DFT results

Q: What does r²SCAN+rVV10 give for a surface Al atom (bonded to 5 O, and to O of the adsorbate; 2.0 Å below the adsorbate-free surface's top heavy atom) beside intact adsorbed iPrOH on amorphous Al2O3 with 7.2 OH groups/nm² (coverage = 0.90/nm2) (remark: one small patch, and a learned potential made the glass; the surface is metastable, as it has a lower form)?
A: The smallest bonded Al–O distance is 1.84 Å, the largest bond length d(Al–O) is 2.06 Å and the Al–O bond length to the adsorbate is 1.97 Å.